r2SCAN meta-GGA run on Mg3Co4Ge4 (I4/mmm) finished: magnetic moment = 0.00 μ_B/atom
r2SCAN meta-GGA run on LiPtSb (F-43m) finished: cell volume per atom = 19.3 Å^3/atom
AFQMC on cohesion (against r2SCAN) run on Rb2Zn2O3 (C2/m) finished: cohesive energy correction ΔE_coh from AFQMC = -0.01 eV per atom
HSEsol run on CsTlWO4 (P3m1) finished: computed band gap = 4.55 eV
r2SCAN+U run on BaNiF5 (P42/mmc) finished: cell volume per atom = 17.7 Å^3/atom
r2SCAN meta-GGA run on KNiCoSe2 (C222) finished: cell volume per atom = 20.8 Å^3/atom
r2SCAN+U run on KNiAlF6 (Imma) finished: cell volume per atom = 13.6 Å^3/atom
r2SCAN meta-GGA run on Nd2IrP2 (P63/mmc) finished: ΔEf = -1.43 eV per atom